When ScZrBeAl3 [R-3m] is calculated with r2SCAN, the formation energy per atom is -0.47 eV per atom. We ran HSE06 on Na₅Ca₂Al(PO₄)₄ [Cc] and found that its computed band-gap energy is 6.62 eV. When Sr₂PtGaGe₂ [Fmmm] is calculated with r2SCAN+rVV10, the magnetic moment is 0.00 μB/atom. We ran PBEsol on AuSnSb [P63/mmc] and found that its formation energy per atom is 0.05 eV per atom. We ran r2SCAN on Hf2CP [P63/mmc] and found that its ρ(300 K) is 25.7 μΩ·cm. We ran r2SCAN on Th₃Ir [I-42m] and found that its mean atomic volume is 27.5 A^3/atom. When elpasolite K₂NaScF₆ is calculated with r2SCAN, the high-frequency relative permittivity is 2.05. When Lu₄Nb₃VO₁₆ [C2] is calculated with an optimally tuned hybrid (PBE-based), the SR exact-exchange weight from optimal tuning is 24.4 % and the spread of the WF selected for tuning is 1.07 Å².